DFT results

compound; space group; case; theory; remark; result
GaAl2Ge2As3(11-20) surface; R3m; -; r²SCAN; on (11−20), N next to Al, H to Ge; "dissociation barrier of adsorbed NH3 (r2SCAN) 0.93 eV; NH3 dissociation TS energy (r2SCAN) -0.76 eV; E_FS(NH3 dissociation, adjacent fragments, r²SCAN) -1.04 eV"
Sc3SbSe2(10-1) surface; C2/c; -; r²SCAN; -; work function 3.39 eV
Co3Ni2Pt(010) surface; C2; slab: large; r²SCAN; -; ΔE_O* (r2SCAN) -0.31 eV
Cs6RbSiAs7S15; P1; -; r2SCAN+rVV10; -; "mass density 3.44 g/cm^3; energy above the convex hull of competing phases 56 meV per atom; E_coh per atom 3.38 eV atom⁻¹"
Hf2NiAl3; R-3m; -; r²SCAN; -; "v_F (rms) 3.33 10⁵ m/s; a-axis plasma frequency 2.56 eV; Drude plasma frequency for E ∥ b 2.56 eV; plasma frequency along the c axis 1.77 eV"
KNdCuWO6; P21; -; HSE; -; "mass density 6.54 g/cm^3; energy above the convex hull of competing phases 45 meV per atom"
Nb2WSi2; P4/mbm; -; r²SCAN; -; "shear modulus μ 133 GPa; E-modulus 335 GPa"
Ba23AgW7TcO48; F-43m; -; r2SCANh; -; net magnetic moment μ 0.00 Bohr magnetons per atom
MgB2N2; R-3m; neutral missing nitrogen atom; r²SCAN; -; change in total supercell magnetisation on introducing a vacancy 1 μB
CuAl2PN4; Pmc21; -; an optimally tuned hybrid (PBE-based, with a spin-orbit correction); -; calculated difference between the minimum direct gap and the fundamental gap with the optimally tuned hybrid functional 0.33 eV
Cu6C5N; P3m1; -; r2SCAN+rVV10; -; "highest magnetic moment on any atom 0.07 μB; saturation magnetization 0.02 T; abs((N_↑ − N_↓)/(N_↑ + N_↓)) at E_F 29 %; ferromagnetic stabilization energy relative to the lowest competing magnetic order 4.4 meV per magnetic atom"
B2SO6; C2; -; r2SCAN+rVV10; -; net magnetic moment μ 0.00 Bohr magnetons per atom
ScHf2N; P3m1; -; r²SCAN; -; calculated band gap 0.00 eV
Hf2ZrTi2Os5Ir5Al5(112) surface; C2; -; r²SCAN; may be polar; E_surf 2.89 J/m²
LuPtAs; P-6m2; -; r²SCAN; -; mean atomic volume 19.4 Å³/atom
GeNb4S8; P63/mmc; (10-11) surface; r2SCAN+rVV10; -; E_surf 0.93 J/m²
C4S6; P21/c; -; r2SCAN+rVV10; -; "mass density 2.10 g/cm^3; energy above the convex hull of competing phases 315 meV per atom; E_coh per atom 4.61 eV atom⁻¹"
InAlF4; C2/c; -; DD-r2SCANH with spin-orbit coupling; -; calculated band gap 4.28 eV
CsB4H; I4/mmm; -; HSE; -; calculated band gap 1.12 eV
TiTaCr2C3; Cm; -; GGA-PBEsol; -; mean atomic volume 10.4 Å³/atom
KY2CuS4(130) surface; Cmcm; another cut; r²SCAN; may be polar; E_surf 0.73 J/m²
BaRuO3; P-6m2; -; r²SCAN; -; enthalpy of formation -2.02 eV atom⁻¹
CaHf4N6(130) surface; Cmcm; -; r²SCAN; on (130), C next to Hf, H to N; E_FS(CH4 dissociation, adjacent fragments, r²SCAN) -0.46 eV
Pb6Sc7Hf8N12(001) surface; C2/m; -; r²SCAN; -; work function 4.60 eV